Computed values

crystal, space group, functional, result
orthorhombic Y-Pt-In compound Y2PtIn3, Pmm2, DFT-r2SCAN, "ħω_p (intraband, unscreened) 4.20 eV; lowest unscreened intraband plasma energy over electric-field directions 2.61 eV; ħω of the lowest plasmon 12.47 eV; −Re(ε)/Im(ε) at a wavelength of 633 nm 0.03; solar absorptance of an opaque sample 43 %; luminous transmittance of a 10 nm thick film 25 %"
Y7Ir2Te2, Imm2, DFT-r2SCAN, "ħω_p (intraband, unscreened) 1.37 eV; lowest unscreened intraband plasma energy over electric-field directions 0.79 eV; ħω of the lowest plasmon 14.36 eV; solar absorptance of an opaque sample 52 %; luminous transmittance of a 10 nm thick film 42 %; bandwidth of hyperbolic dispersion 0.00 eV"